First-principles data

PtNi [No. 164] | PBE | magnetic moment: 0.50 μ_B/atom [measured: PtNi (disordered, Fm-3m): saturation moment per atom 0.25 μB (disordered, vibrating sample magnetometer)]